Calculated properties

[r2SCAN] Mg6Ti9N16 (space group P2/m): G = 144 GPa, tensile modulus = 349 GPa
[PBEsol] LaSc7In8F48 (space group R-3): magnetic moment per atom = 0.00 μB/atom